First-principles data

According to r2SCAN+U+rVV10, Fe4SI6 (space group C2, monoclinic) has a net magnetic moment per magnetic atom with unconstrained spin directions of 0.00 μ_B.
According to r2SCAN, TcTaLaO6 (space group P1, triclinic) has a net magnetic moment per magnetic atom with unconstrained spin directions of 0.00 μ_B.